Computed values

Formula, Space group, Method, Remark, Result
AgGaCr4S8, F-43m, HSE06, -, calculated least direct gap 1.81 eV
monoclinic Mn₂YLaSi₂C, "Cm, No. 8", r2SCAN, "metallic, and in good metals electrons carry most of the heat", bulk over shear modulus 1.38; longitudinal sound speed 5.73 km/s; transverse sound speed 3.48 km/s; mean sound speed 3.85 km/s; Debye temperature 439 K; minimum lattice thermal conductivity 1.0 W/(m K)